We ran r²SCAN on orthorhombic VFe$_{3}$Mn$_{2}$Ge$_{2}$N$_{2}$ (Fmm2, #42) (remark: doubtful: it includes the strain energy of another functional's geometry) and found that its mixing enthalpy with respect to I4/mcm Fe$_{2}$MnGeN and I4/mcm V$_{2}$MnGeN is -47.35 meV/atom.